Computed values

Be-doped 4H-SiC (P6₃mc, 1.56% of C sites substituted, 7.6×10²⁰ cm⁻³), periodic array of neutral dopants, site beside 4 Si (quasi-cubic), at the undoped r2SCAN lattice, site symmetry 3m, no spin-orbit coupling
functional: HSE06 on r²SCAN geometries
remark: not checked against measurements; another form is close in energy, and other methods may prefer it; the valence band edge is ill-defined
theoretical mean energy of the second-lowest minority-spin Be p level in the gap (above the valence band edge): 2.11 eV
theoretical bottom of the second-lowest minority-spin Be p level in the gap (above the valence band edge): 2.07 eV
theoretical top of the second-lowest minority-spin Be p level in the gap (above the valence band edge): 2.18 eV
filling of the second-lowest minority-spin Be p level in the gap: 0.0 %
share on Be of the second-lowest minority-spin Be p level in the gap: 25 %